First-principles data

[HSE06 ΔSCF on r2SCAN geometries] amorphous InGaZnO4 of low density (5.24 g/cm³), Zn atom (neighbours O at 1.92, 1.96, 2.04 and 2.21 Å; nearest metal Zn at 2.87 Å; 3.07 Å from the defect) at an O vacancy (charge +2; the missing O was bonded to 2 In and 2 Zn; nearest metals Zn at 2.3 Å, Zn at 3.1 Å, In at 3.1 Å and In at 3.2 Å) (remark: not checked against measurements; a learned potential made the glass; without the cell's charged background, about 0.2 eV higher per unit of positive charge): ΔBE(Zn 2p) relative to the Zn mean in the defect-free film = 0.01 eV
[r2SCAN ΔSCF] In-Zn-O in the amorphous phase (In:Zn at. ratio 1:3), Zn atom (with a share of the trapped electrons; neighbours O at 1.98, 2.06 and 2.07 Å; nearest metal Zn at 2.61 Å; 1.7 Å from the defect) at an O vacancy (charge 0; the missing O was bonded to 1 In and 3 Zn; nearest metals Zn at 1.7 Å, Zn at 1.8 Å, In at 2.0 Å, Zn at 2.4 Å and In at 3.3 Å) (remark: not checked against measurements; a learned potential made the glass): ΔBE(Zn 2p) relative to the Zn mean in the defect-free film = 0.19 eV
[HSE06 ΔSCF] a-Al2O3/a-InGaZn4O7 stack, Zn atom (bonded to 3 O at 1.86 to 1.93 Å; 3.3 Å from the defect's centre; 1.6 Å into the amorphous InGaZn4O7 from the interface) at an O vacancy with 2 N in place of 2 O beside it (charge 0; 1.3 Å into the amorphous Al2O3 from the interface) in a stack (remark: atoms' shifts narrowly missed their lab check; one small model of the interface; includes a wider rearrangement of the stack; atoms move off their sites): E_B − ⟨E_B⟩ for Zn 2p (average taken inside the amorphous InGaZn4O7 without the defect) = 0.60 eV
[PBEsol ΔSCF on HSE06 geometries] amorphous HfO2 on amorphous InGaZnO4, Zn atom (bonded to 4 O at 1.85 to 2.10 Å; 2.1 Å from the defect's centre; 1.4 Å into the amorphous HfO2 from the interface) at an O vacancy with added 2 F (charge 0; 0.8 Å into the amorphous HfO2 from the interface) in a stack (remark: atoms' shifts narrowly missed their lab check; one small model of the interface; includes a wider rearrangement of the stack; atoms move off their sites): Zn 2p BE shift vs. the same atom without the defect = 0.08 eV, initial-state contribution to the Zn 2p core-level shift relative to the same atom without the defect = 0.18 eV, contribution of final-state screening to the zinc 2p XPS shift compared with the same atom without the defect = -0.10 eV
[LAK ΔSCF on r2SCAN geometries] In-Zn-O in the amorphous phase (In:Zn at. ratio 1:1), Zn atom (with a share of the trapped electrons; neighbours O at 1.96, 2.07 and 2.09 Å; nearest metal In at 2.61 Å; 3.09 Å from the defect) at interstitial H (charge -1; as a hydroxyl; nearest metals In at 2.7 Å, In at 2.7 Å, In at 2.9 Å, In at 3.1 Å and Zn at 3.1 Å) (remark: not checked against measurements; a learned potential made the glass; it may ionize in a larger cell; metals trap two of the electrons, and in HSE06 such forms are almost never as stable as charge +1; includes a lasting rearrangement of the glass; without the cell's charged background, about 0.2 eV higher per unit of positive charge): ΔBE(Zn 2p) relative to the Zn mean in the defect-free film = 0.09 eV
[LAK ΔSCF on r2SCAN geometries] a-In–Ga–Zn–O with cation ratio In:Ga:Zn = 3:1:1, Zn atom (neighbours O at 1.88, 1.94, 1.96 and 2.02 Å; nearest metal Ga at 2.90 Å), defect-free, melt-quenched sample 3 (remark: not checked against measurements; a learned potential made the glass): ΔBE(Zn 2p) relative to the Zn mean in the defect-free film = 0.06 eV
[r2SCAN ΔSCF] amorphous In-Ga-Zn oxide (In:Ga:Zn = 1:1:2), Zn atom (neighbours O at 1.88, 1.93 and 2.16 Å; H at 1.67 Å; nearest metal In at 3.00 Å; 1.67 Å from the defect) at interstitial H (charge -1; as H on metal; nearest metals Zn at 1.7 Å, Zn at 1.9 Å, In at 2.2 Å, Zn at 2.7 Å and Ga at 3.5 Å) (remark: not checked against measurements; a learned potential made the glass; usually not the lowest form at this charge; without the cell's charged background, about 0.2 eV higher per unit of positive charge): ΔBE(Zn 2p) relative to the Zn mean in the defect-free film = -0.01 eV
[LAK ΔSCF on r2SCAN geometries] a-In–Ga–Zn–O with cation ratio In:Ga:Zn = 5:1:3, Zn atom (neighbours O at 1.93, 1.97, 2.01 and 2.02 Å; nearest metal In at 3.05 Å; 2.17 Å from the defect) at interstitial H (charge +1; as a hydroxyl; nearest metals Zn at 2.2 Å, Ga at 2.5 Å, In at 2.7 Å, In at 2.7 Å and In at 2.7 Å) (remark: not checked against measurements; a learned potential made the glass; the structure isn't a minimum in HSE06; without the cell's charged background, about 0.2 eV higher per unit of positive charge): ΔBE(Zn 2p) relative to the Zn mean in the defect-free film = 0.32 eV